Calculated properties

compound; space group; system; theory; remark; result
Sc4Y3N7; R3m; -; LDA; doubtful: it includes the strain energy of another functional's geometry; formation energy per atom -2.40 eV per atom
Hf3WO8; Pmmm; -; WC; doubtful: the average over energy may be far from the value at the Fermi level itself, and can even change the other way; density of states within about 0.4 eV of the Fermi energy 0.389 states/eV per atom
PbCrNb; P-62m; -; r2SCAN+rVV10; -; "density of states within about 0.2 eV of the Fermi energy 0.653 states/eV per atom; degree of spin polarisation around E_F -23.21 %; highest spin magnetic moment among all atomic sites 3.264 μ_B"
ordered Sr0.5Ca0.5HfO3; Cmmm; -; HSE06; -; calculated band gap 5.30 eV
ordered Sn0.125Si0.875C; P3m1; -; GFN1-xTB (tight binding); -; cell volume per atom 11.5 A^3/atom
willemite-II trisilicon tetranitride; -; uniaxial strain ε = +1% along [111]; LDA; -; "elastic strain energy 1.413 meV atom⁻¹; uniaxial stress (+ tensile, − compressive) 5.027 GPa"
GeBi2Ga2Te7; P3m1; P = 6 GPa; r2SCAN+rVV10; -; cell volume per atom 26.7 A^3/atom
BiMnO4; Cmcm; -; PET-MAD-S 1.6 (machine-learned potential); -; cell volume per atom 11.4 A^3/atom
Sn2GeSiO8; I-4; -; PBEsol; -; "density 6.395 g/cm³; average nearest-neighbor distance ⟨d_NN⟩ 1.787 Å; a-axis length 4.757 Å; unit cell dimension c 10.70 Å; mean bond length between the Sn site and its 8 nearest neighbours 2.199 Å"
AlCrO2Cl2; Pmm2; uniaxially strained by +3% along [010], zero transverse strain; rev-vdW-DF2; -; m_e* 1.19 m₀
AlScN2; C2/m; -; PBE; -; formation energy per atom -1.45 eV per atom
MgCo4Ge; P-6m2; P = 15 GPa; r²SCAN; -; net spin moment 0.95 μ_B/atom
ordered InP0.5As0.5; P-4m2; uniaxial strain ε = +1% along [001]; PBEsol; -; "a-axis length 4.214 Å; unit cell dimension c 6.037 Å; density 5.197 g/cm³; average nearest-neighbor distance ⟨d_NN⟩ 2.577 Å; min. P–1NN distance 2.563 Å; first-shell P bond distance (max.) 2.563 Å"
Nb2Si3C5; R3m; P = 2 GPa; PBEsol; -; calculated band gap 0.00 eV
ordered Ge1.5Si1.5N4; R-3m; (0001) plane strained biaxially by +0.5%; PBE+D3(BJ); -; cell volume per atom 9.3 A^3/atom
rubidium hexaiodostannate(IV); Fm-3m; (001) plane strained biaxially by -1.2%; HSE06; -; calculated band gap 0.82 eV